We ran HSE12 on the Mg-Cu-Al compound Mg2CuAl in P63/mmc, No. 194 and found that its calculated bandgap energy is 0.00 eV.
When calcium aluminum telluride (Ca2Al2Te5) in P-3m1, No. 164 (+1.6% biaxial (0001) strain at constant perpendicular cell length) is calculated with HSE03, the calculated bandgap energy is 0.77 eV.
When scandium silver arsenide (ScAg5As) in P4/mmm, No. 123 (+2% biaxial (001) strain at constant perpendicular cell length) is calculated with HSE06, the calculated bandgap energy is 0.00 eV.
When BaSbS2F in P21/c is calculated with GW (G0W0@r2SCAN), the calculated bandgap energy is 3.13 eV.
When Pb5MgSe3Te3 in P3m1, No. 156 (biaxial ε∥ = -3%, (11-20) plane) is calculated with LDA, the calculated bandgap energy is 0.24 eV.
We ran PBEsol on SrNi2Ga2 in Fddd and found that its calculated bandgap energy is 0.00 eV.
When rubidium silver chromium iodide (Rb2AgCrI6) in P-3m1, No. 164 (ferromagnetic (10-11) sheets with alternating magnetization) is calculated with r2SCAN, the calculated bandgap energy is 1.01 eV.
When calcium nitride chloride in R-3m, No. 166 (sheared by +4.5% between the [1-100] and [11-20] axes) is calculated with LDA, the calculated bandgap energy is 2.12 eV.
When Ti3Pt3Ge2Si in Imm2, No. 44 (+1.6% biaxial (001) strain at constant perpendicular cell length) is calculated with HSE06, the calculated bandgap energy is 1.58 eV.
We ran HSE06 on SnZnSeTe in P63mc, No. 186 and found that its calculated bandgap energy is 1.01 eV.
When calcium niobium sulfide (CaNb2S6) in C2/m, No. 12 (-3% uniaxial strain parallel to [100]) is calculated with HSE06, the calculated bandgap energy is 1.68 eV.
We ran BEEF-vdW on Ta4Ni3 in P6/mmm and found that its calculated bandgap energy is 0.00 eV.
When palladium nickel germanide (Pd5NiGe4) in Pm, No. 6 (-1.5% uniaxial strain parallel to [100]) is calculated with r2SCAN, the calculated bandgap energy is 0.00 eV.
We ran DD-r2SCANH on zinc metatitanate in Pnma, No. 62 and found that its calculated bandgap energy is 4.09 eV. Measurements on ZnTiO3 (R-3) find a band gap of 3.1 eV.
We ran HSE06 on LaSc3As4Se4 in Pm, No. 6 (biaxial ε∥ = +2.25%, (010) plane) and found that its calculated bandgap energy is 0.36 eV.
When TiVS3Se in Pm, No. 6 is calculated with PBEsol+DMFT, the calculated bandgap energy is 0.00 eV.
We ran PBEsol on niobium vanadium molybdenum silicide (NbV3Mo2Si2) in Pmm2, No. 25 (+1.5% [010] uniaxial strain, lateral dimensions fixed) and found that its calculated bandgap energy is 0.00 eV.
When InScN2 in P-3m1 (P-3m1 order with 50% unlike pairs) is calculated with HSE06, the calculated bandgap energy is 2.10 eV.
We ran TASK on the Mn-Pd-Pt-Ni compound MnPd3PtNi3 in P-4m2, No. 115 (remark: doubtful) and found that its calculated bandgap energy is 0.00 eV.
When Bi2Sb2S3Te3 in P2/m, No. 10 is calculated with HSE06+D3(BJ), the calculated bandgap energy is 0.39 eV.
We ran HSE06 on the Ru-Co-Ag-Al compound Ru2CoAgAl6 in Amm2, No. 38 and found that its calculated bandgap energy is 0.00 eV.
When tantalum niobium boride (TaNbB4) in Immm, No. 71 is calculated with PBEsol, the calculated bandgap energy is 0.00 eV.
When Ag3AuCd2Ge2S4Se4 in C2 is calculated with WC, the calculated bandgap energy is 0.41 eV.
We ran r2SCAN on the Ta-Ti-V-Pd compound TaTiV2Pd12 in I4/mmm, No. 139 and found that its calculated bandgap energy is 0.00 eV.